Simulation summary

Formula & Space group & Method & Remark & Formation energy [eV/atom] \\
\hline
Mg2SnY3 & P-3m1 & r²SCAN & - & -0.40 \\
HgMgSeTe & P3m1 & SOGGA & - & -0.50 \\
HgPbSe4Sn2 & Cmmm & PET-MAD-S 1.6 (machine-learned potential) & - & -0.41 \\
NbSe2Te2Ti & P3m1 & SCAN & doubtful: it includes the strain energy of another functional's geometry & -0.84 \\
BaCuLaS2Se & Cmcm & vdW-DF2 & doubtful: it includes the strain energy of another functional's geometry & -1.83 \\
F6LiPbRb & P312 & PBEsol & - & -2.43 \\
La4Zn3 & R-3 & optB88-vdW & - & -0.22 \\
Br2Cl4K2Te & I4/mmm & HSE06 & - & -1.22 \\